Simulation summary

Mg<sub>2</sub>ZrRh(100) slab [I4/mmm], 4.3 Å thick / HISS (remark: doubtful: it includes the strain energy of another functional's geometry) / surface energy per unit area 1.30 J/m²